Compound & Case & Functional & Remark & Result \\
\hline
the reaction SiClI2* → SiClI* + I* on Si/Ti-terminated C54-TiSi2(131) (axes a < b < c) & - & r2SCAN+rVV10//rev-vdW-DF2 & not checked against measurements & surface reaction energy ΔE, each adsorbate in its own cell -1.33 eV \\
a-HfO$_{2}$ surface, no adsorbates & etch step Br2(g) → Br (on 1 Hf) + Br (on 2 Hf and 1 O) (Br2 breaking its Br-Br bond), 1.19 nm² cell & HSE06-D3(BJ)//r2SCAN+rVV10 & not checked against measurements; one patch of a glass that a learned potential made & reaction energy ΔE$_{r}$ from the isolated reactants to the product -1.24 eV \\
the reaction MoO2Br2* + B* → MoO2Br* + BBr* on Mo(321) & - & rev-vdW-DF2 & this method puts whole depositions too far uphill & surface reaction energy ΔE, each adsorbate in its own cell 0.39 eV \\
loss of one H atom from adsorbed NH$_{2}$ to the Ru(10$\bar{1}$1) surface, leaving NH* and H* & - & optB88-vdW//rev-vdW-DF2 & not checked against measurements & surface reaction energy ΔE, each adsorbate in its own cell -0.54 eV \\
CH$_{3}$NH(a) → CH$_{3}$(a) + NH(a), Ti$_{5}$Si$_{3}$(0001), Si/Ti termination & - & rev-vdW-DF2 & not checked against measurements; the program warned about an electronic state & surface reaction energy ΔE, each adsorbate in its own cell -1.99 eV \\
dissociation step H$_{2}$(a) → 2 H(a) over Rh(111) with an adlayer of 2.0 CH$_{2}$CHCH$_{2}$ per nm² & 1.01 nm² cell & optB88-vdW//rev-vdW-DF2 & not checked against measurements; it may split as it lands & surface reaction energy ΔE, each adsorbate in its own cell -0.58 eV \\
bare W(110) & reaction HfCp2Me2 → Hf(C5H5)2Me* + Me* (HfCp2Me2 = bis(cyclopentadienyl)dimethylhafnium) at a full inhibitor layer of (dimethylamino)trimethylsilane (bound by SiMe3(NMe2) → SiC5H14N* + ½ H2; 2.0 per nm²), less one molecule per cell,, 1.48 nm² cell & r2SCAN+rVV10 & not checked against measurements & ΔE, separated reactants → adsorbed products -2.29 eV \\
otherwise H-saturated Si(001)(2×1) & reaction SiHCl* → Si* + HCl(g) (elimination from an adsorbed fragment; the group's Cl leaves with one of its own H atoms) bridging neighbouring atoms of two dimers in one row (Si and Si), 2.36 nm² cell & RPBE//r2SCAN+rVV10 & not checked against measurements; the reference surface relaxed to a lower form & overall reaction energy, products separated 1.86 eV; ΔE$_{r}$ to the adsorbed product state, prior to desorption 1.84 eV; desorption energy of the gaseous product 0.02 eV \\
NH$_{2}$/NH-terminated β-Si$_{3}$N$_{4}$(0001) (6.0 NH$_{2}$/nm², 6.0 NH/nm²) & etch step (*N)2(*NH)SiBr + HF(g) + H2O(g) → (*N)2SiBrF···*NH2 + H2O(g) (HF adding across the Si-N back bond (to *NH), with H2O as the proton's relay), 1.50 nm² cell & r2SCAN+rVV10 & not checked against measurements; other bonds change too; the product isn't quite the equation's & energy of reaction for infinitely separated reactants and products -1.31 eV; E(adsorbed products) − E(separated reactants) -1.91 eV; desorption energy of the gas-phase product 0.60 eV \\
TiO$_{2}$ glass & reaction Ti-O + H2 → Ti-H + H-O of one molecule with one Ti-O bond, lowest found in a search over such bonds & r2SCAN+rVV10 & this method missed its lab check on reaction energies; a learned potential made the glass; the search is unsure in glasses with a metal; reducing the cations instead may be far more favourable; the attacked bond doesn't fully break & reaction energy relative to the gas-phase molecule and the pristine glass (negative = exothermic) 0.45 eV \\
*NiCl$_{2}$ + *SiH$_{3}$ → *NiCl + *SiH$_{3}$Cl on the mixed Ni/Si-terminated NiSi(111) surface & - & rev-vdW-DF2 & this method puts whole depositions too far uphill & surface reaction energy ΔE, each adsorbate in its own cell 0.58 eV \\
otherwise hydrogen-covered 4H-SiC(000$\bar{1}$) & reaction Cl* + H* → HCl(g) (recombinative desorption) at two neighbouring top atoms (C-Cl and C-H), 0.98 nm² cell & RPBE//r2SCAN+rVV10 & not checked against measurements; its electronic state is in doubt & ΔE$_{r}$ to the adsorbed product state, prior to desorption 3.06 eV; desorption energy of the gaseous product -0.07 eV \\